Computed values

| Formula | Space group | Theory | Density [g/cm³] | Energy above competing phases [meV/atom] | Cohesive energy [eV/atom] |
|---|---|---|---|---|---|
| Li6Ca5In4Cl20 | P-3, no. 147 | r2SCAN+rVV10 | 2.58 | 43 | 3.77 |
| ZnSb2O3Cl2 | Pnma, no. 62 | r2SCAN+rVV10 | 4.69 | -25 | 3.78 |